{"formula": "Ga₀.₇₅In₀.₂₅Sb/Ga₀.₆₈₇₅Al₀.₃₁₂₅Sb heterojunction, coherently strained to (001)-oriented InAs", "xc": "HSE06 + spin-orbit coupling", "electron barrier from the first layer into the second [eV]": 0.371, "hole barrier from the first layer into the second [eV]": 0.213, "calculated first layer's gap [eV]": 0.411, "calculated second layer's gap [eV]": 0.996}
{"formula": "cubic GeTe(100)/tetragonal HgCdTe₂(001) [zincblende (100)] interface", "xc": "r2SCAN+rVV10 with HSE06 band edges", "valence offset (film less substrate) [eV]": 0.730, "conduction offset (film less substrate) [eV]": 0.579}
{"formula": "cubic CaS(100) covered by cubic ScPt₃(100)", "xc": "r2SCAN+rVV10 with HSE06 band edges", "remark": "this method failed a lab check: a barrier's change between two metals on one substrate", "electron barrier [eV]": 1.36, "hole barrier [eV]": 2.04}
{"formula": "hexagonal AgCoO₂(0001)/cubic C(111) interface", "xc": "r2SCAN+rVV10", "shortest distance across [Å]": 2.07}